HSE06 on r2SCAN geometries gives a Zn atom (bonded to 4 O; 3.40 Å from the defect) at an O vacancy holding one H (charge +1; as H on metal; the missing O was bonded to 2 In and 1 Zn; nearest metals Zn at 2.1 Å, In at 2.1 Å, In at 2.1 Å, Ga at 3.0 Å and Zn at 3.5 Å) in a-InGaZnO4 model prepared by cooling at 3 K/ps (remark: such values missed their lab check; a learned potential made the glass) a quadrupole coupling C_Q of ⁶⁷Zn of -27.3 MHz.